First-principles data

Formula  Space group  System  Functional  Remark  Result
hydroxylated α-Al2O3(0001) with a bridging OH density of 15.3 nm⁻²  -  band of the antisymmetric Si-C stretch of CH3 bonded to Si (mixed with the Al-O stretch of OH bonded to two Al; rock of CH3 bonded to Si; 2 modes per cell) at the reacting site after the step O-H* + SiMe3(NMe2) → O-SiMe3* + HNMe2, 1.4 nm² cell  PBEsol  the product may have lower forms  average interatomic distance in the bonds that stretch 1.882 angstrom
monoclinic zirconium oxide  P21/c  native zirconium interstitial, net spin 0 μB at charge +2 and 1 μB at charge +1  DD-r2SCAN  a lower electronic state was found; such values missed their lab check  Franck–Condon relaxation energy in charge state +2 after a vertical transition from charge state +1 0.77 eV; S (q = +2, from the q = +1 geometry) 18; energy of the effective phonon mode at charge +2, 1D configuration coordinate for the +2/+1 transition 34 meV; Franck–Condon relaxation energy in charge state +1 after a vertical transition from charge state +2 0.75 eV; S (q = +1, from the q = +2 geometry) 17; energy of the effective phonon mode at charge +1, 1D configuration coordinate for the +2/+1 transition 34 meV